PET-MAD-S 1.6 (machine-learned potential) predicts that HgCd2ZnTe4 [No. 82] has an elastic constant C44 of 22.31 GPa, a Voigt-Reuss-Hill Poisson ratio ν_VRH of 0.328, a speed of sound (longitudinal, polycrystalline) of 3.147 km s⁻¹, a transverse wave speed c_T in a polycrystalline solid of 1.591 km s⁻¹ and a Debye temperature from elastic wave velocities of 164.8 K.